First-principles data

solid C3H9B (SMILES CB(C)C), molecular crystal, space group C2/c, 4 formula units per primitive cell
functional: rev-vdW-DF2
remark: this method missed its lab check on differences between like compounds; the volume may be wrong, to judge by measurements; this functional's sublimation energies depend on the pseudopotentials
energy of sublimation in the static-lattice approximation: 37.2 kJ mol⁻¹
sublimation enthalpy ΔH_sub at 298 K: 31.9 kJ mol⁻¹
cohesive energy of the crystal relative to unrelaxed molecules: 37.3 kJ mol⁻¹
conformational energy change from the in-crystal to the relaxed gas-phase geometry: -0.1 kJ mol⁻¹

diamond (C), hydrogen–arsenic complex (H_i–As_C), charge 0, C3v symmetry, local vibrational mode: the 2nd highest of 2, 2-fold degenerate
functional: RPBE at r²SCAN's lattice
harmonic vibrational wavenumber: 1852 cm⁻¹

amorphous In-Ga-Zn-O (In:Ga:Zn = 10:1:1), O atom (neighbours Ga at 1.86 Å (which has 4 O), In at 2.05 Å (5 O), In at 2.28 Å (6 O), In at 2.57 Å (6 O); 2.08 Å from the defect) at an O vacancy (charge +2; the missing O was bonded to 2 In and 1 Ga; nearest metals In at 2.0 Å, In at 2.2 Å, Ga at 2.3 Å, In at 3.6 Å and Zn at 3.8 Å)
functional: r²SCAN ΔSCF
remark: not checked against measurements; a learned potential made the glass; includes a lasting rearrangement of the glass; without the cell's charged background, about 0.2 eV higher per unit of positive charge
O 1s core-level binding energy shift relative to the O average in the defect-free film: 0.59 eV

diamond-cubic Ge, bromine at a substitutional site (BrGe), charge +1
functional: r2SCAN meta-GGA
remark: rough, as its electronic state depends on the k-points; rough, as an atom is too loosely held to be harmonic
smallest eigenvalue of the on-site force-constant matrix of Br: 1.2 eV/Å²
middle eigenvalue of the on-site force-constant matrix of Br: 1.2 eV/Å²
on-site IFC of Br (stiffest axis): 1.8 eV/Å²